First-principles data

NbS$_{3}$Se$_{5}$W$_{3}$ [No. 156], at 2 GPa by rev-vdW-DF2 => DOS within ~0.4 eV of E$_{F}$ 0.248 states/eV per atom